Calculated properties

At the HSE06 level, Al4PAs2Sb (I-4) (on the lattice of Ga4PAs2Sb) shows a theoretical E$_{g}$ (direct) of 1.742 eV. According to HSE06, Zn3CdSSe3 (R3m) (remark: doubtful: it includes the strain energy of another functional's geometry) has a heat of formation of -0.57 eV/atom. According to PET-OMAD-S (machine-learned potential), In5Br3I2 (C2/m) has a bulk modulus B of 16 GPa. According to rSCAN, tetragonal ScCoRhSi$_{2}$ (I-4m2) has a V/N of 14.5 Å3/atom. At the GAM level, LiIn2PS2 (I-4m2) shows an electron effective mass of 0.19 m_0. At the r²SCAN+SOC level, orthorhombic Ba$_{2}$Sr$_{3}$Pd (Immm) (-0.8% biaxial strain in the (001) plane) shows an electronic DOS in a window of about ±0.2 eV centered on the Fermi energy of 0.883 states/eV per atom, an elastic strain energy of 0.602 meV/atom and a mean biaxial stress (tension positive) of -0.255 GPa. At the MACE-MPA-0 (machine-learned potential) level, orthorhombic HfMo$_{2}$O (Cmmm) (remark: doubtful: it relaxed to a cell whose proportions differ from the given one's by over 8%) shows a minimum optical phonon frequency ω$_{min}$ at the Γ point (imaginary modes negative) of -105.8 cm-1. According to HSE06, orthorhombic K$_{2}$AuAs (Cmcm) has an electron effective mass of 0.31 m_0. According to r²SCAN, cubic SrPd$_{4}$Ag (F-43m) has a unit-cell edge length a of 7.620 angstrom, a mass per unit volume of 9.327 g/cc and an average nearest-neighbor distance of 2.842 angstrom. At the PET-OMat-S (machine-learned potential) level, monoclinic Ba$_{4}$PI$_{4}$Br (C2/m) (+0.8% biaxial strain in the (100) plane) shows an elastic strain energy of 0.581 meV/atom and a mean biaxial stress (tension positive) of 0.236 GPa. At the PET-MAD-S 1.6 (machine-learned potential) level, monoclinic ordered Ta$_{0.75}$Nb$_{0.25}$Ga (Cm) shows a heat of formation of -0.29 eV/atom. According to WC, cubic La$_{4}$O (Pm-3m) (-2.4% biaxial strain in the (110) plane) has an electronic DOS in a window of about ±0.2 eV centered on the Fermi energy of 1.075 states/eV per atom.